Simulation summary

| Compound | Symmetry | Case | Functional | Remark | Result |
|---|---|---|---|---|---|
| baddeleyite-type hafnium dioxide | - | complex of La incorporated on the Hf sublattice and Al incorporated on the Hf sublattice, charge -2, atom: Hf with 7 O at 2.06 to 2.30 Å, 3.3 Å from the defect | r²SCAN | - | net Bader charge on Hf in the ground state 2.62 e; change in Hf Bader charge relative to the perfect crystal -0.03 e |
| hafnium in place of an tungsten atom in amorphous WSi2 | - | sample mean, one value per site | r²SCAN | a learned potential made the glass | net atomic charge of Hf from Bader analysis 1.39 e; Bader atomic volume of Hf 12.7 Å³; magnetic moment of the hafnium atom, m(Hf) 0 μB; NN distance around Hf 2.58 Å |
| Nb4N3 | I4/mmm | Hf on Nb's site, the lowest of the inequivalent sites | r²SCAN | - | q_Bader(Hf) 1.94 e; Hf site moment, m(Hf) 0 μB; relaxation volume 2.2 Å³; shortest Hf-N interatomic distance 2.19 Å |
| iridium | Fm-3m, No. 225 | decohesion at a (111) layer of hafnium atoms substituting for iridium, 3.91 Hf atoms/nm² (1 per 4 primitive surface cells), charge-neutral supercell, cleaved between atomic layers 2.22 Å apart, Hf on the relaxed cleavage surface | r²SCAN | - | q_Bader(Hf) 1.80 e; shortest Hf-Ir interatomic distance 2.73 Å; height h_Hf above the highest host surface atom 0.26 Å |